First-principles data

tetragonal AlAs5Ga2In2 in I-4m2, tetragonal ((001) biaxial strain, ε = +1.6%) was studied in DFT-PBEsol, where its strain energy equals 3.565 meV/atom and its average in-plane stress (tensile positive) equals 1.414 GPa.